DFT results

With SevenNet-l3i5+D3(BJ) (machine-learned potential), we obtain for Cd5Mg2Se2Te5 in R3m, #160 a lowest optical phonon at the zone centre (negative if imaginary) of 16.00 cm⁻¹.
With GFN1-xTB (tight binding), we obtain for ordered Ge0.125Si0.875 in I-42m, #121 a lowest optical phonon at the zone centre (negative if imaginary) of 107.0 cm⁻¹.
Calculations on YZrFeGe2 in C2/m, #12 with MACE-MPA-0 (machine-learned potential) yield a lowest optical phonon at the zone centre (negative if imaginary) of 85.36 cm⁻¹.
With PET-OMat-S+D3(BJ) (machine-learned potential), we obtain for C2H12F6N6Ti in C2/m a lowest optical phonon at the zone centre (negative if imaginary) of 55.78 cm⁻¹.